crystal	symmetry	theory	formation energy from the elements [eV/atom]
Ga2 Mn9 Si1 Ti6	P-3m1	r2SCAN	-0.26
CuNi9O10	P-1	r²SCAN+U	-1.17